Simulation summary

crystal; space group; case; functional; remark; result; lab value
strontium zinc germanide SrZn2Ge2; I4/mmm; -; optB88-vdW; -; formation energy -0.4 eV atom⁻¹; -
Au-Cu compound Au7Cu3; C2; +1.5% (100) biaxial strain; EAM (force field); -; volume 15 Å3/atom; -
titanium tin selenide TiSn2Se6; -; freestanding sheet, +3% uniaxial strain along the shortest lattice vector, other dimensions fixed; PBE; -; "average distance from each atom to its closest neighbor 2.667 angstrom; z_max − z_min of the atomic positions 3.166 angstrom; distance from tin to the closest atom in its first coordination shell 2.723 angstrom; first-shell Sn bond distance (max.) 2.781 angstrom"; -
Sr2YSbO6; I4/m; -; PBE; -; CBM effective mass 0.41 m₀; -
H4ScNF4; I4/mcm; at 6 GPa; r2SCAN+D3(BJ); doubtful; CBM effective mass 0.97 m₀; -
Ru-Co-Ga compound RuCoGa2; P4/mmm; -; PBEsol; -; computed bandgap energy 0.0 eV; -
lithium tantalum niobium oxide Li2TaNbO6; C2; -4.5% (001) biaxial strain; PBE; -; "E(ε) − E(0) 42.80 meV/atom; average in-plane stress (tensile positive) -13.01 GPa"; -
CdHgIn2Al2O8; Pm; -1.6% (001) biaxial strain; PBE; -; "first-shell In bond distance (max.) 2.234 angstrom; relative change in the (001) interplanar spacing 1.339 %"; -
Eu2RuIrGe2; Pmc21; -; PBE+U; -; formation energy -0.5 eV atom⁻¹; -
fluorite-type CoSi2; -; -; WC; doubtful: it includes the strain energy of another functional's geometry; formation energy -0.5 eV atom⁻¹; formation enthalpy = -23.6 kcal/mol, or -0.341 eV/atom (CaF2 type, 298 K)
Al4N3Cl3; -; freestanding sheet, in the Ga4N3Cl3 lattice; HSE06@PBE; doubtful; ionization potential (IP) 7.3 eV; -
Zn2SSe; P3m1; -1.5% (0001) biaxial strain; HSE06@PBE; -; computed bandgap energy 2.4 eV; -
cesium lutetium sulfide CsLuS2; R-3m; -; vdW-DF; -; m_h* (harmonic average over directions) 0.556 m₀; -
W2MoO9; Cmmm; -1% biaxial strain in the (001) plane; PBE; -; "unit cell dimension a 7.385 angstrom; b 12.76 angstrom; c lattice constant 3.834 angstrom; D_calc 5.585 g/cm3; average distance from each atom to its closest neighbor 1.905 angstrom; distance from molybdenum to the closest atom in its first coordination shell 1.896 angstrom"; -
cadmium mercury zinc sulfide CdHgZn2S4; P3m1; -; MACE-MPA-0 (machine-learned potential); -; volume 23 Å3/atom; -
Ga3PSb2; I-4m2; -; HSE06; -; computed direct gap E_g,dir 0.836 eV; -